DFT results

## cubic Zn3BeS4 (space group P-43m)
TPSS results
remark: doubtful: it includes the strain energy of another functional's geometry
mixing energy relative to BeS and ZnS in the F-43m structure: 20.36 meV per atom